Computed values

crystal & symmetry & method & remark & ΔE$_{f}$ [eV per atom] \\
\hline
In1 Sb3 Te6 & R3m, No. 160 & PET-OMat-S (machine-learned potential) & doubtful: it includes the strain energy of another functional's geometry & -0.15 \\
Hf1 O4 Sn1 & R$\bar{3}$m, No. 166 & r²SCAN & doubtful: it includes the strain energy of another functional's geometry & -2.76 \\